According to detailed balance with unit sticking on r2SCAN+rVV10//rev-vdW-DF2, Al(N,N'-diisopropylacetamidinato)I2 on Al/Co-terminated CoAl(110) (iPr-amd: N,N'-diisopropylacetamidinate) (remark: the same calculation in rev-vdW-DF2 missed its lab check on binding energies; an adsorbate has partly split; the slab's lower magnetic state isn't used) has a log10 k_des(200 °C) in s⁻¹ of -22.1, a log10 k_des(300 °C) in s⁻¹ of -15.0 and a log10 k_des(400 °C) in s⁻¹ of -10.0.
At the detailed balance with unit sticking on rev-vdW-DF2 level, Al(N(CH3)2)2F adsorbed on Al-terminated γ-TiAl(110) (remark: this method missed its lab check on binding energies) shows a log10 k_des(200 °C) in s⁻¹ of -10.4, a log10 k_des(300 °C) in s⁻¹ of -5.1 and a log10 k_des(400 °C) in s⁻¹ of -1.5.